amorphous Al2O3 with a surface OH density of 7.2 nm⁻², surface Al atom (bonded to 4 O, and to N of the adsorbate; 1.7 Å below the adsorbate-free surface's top heavy atom) beside intact adsorbed SiMe2(NMe2)2, coverage 0.90 per nm²
functional: HSE06 ΔSCF on r²SCAN+rVV10 geometries
remark: its lab check passed, but had no case like this; one small patch, and a learned potential made the glass; the surface is metastable, as it has a lower form
Al 2p3/2 relative binding energy (substrate line set to zero): 0.80 eV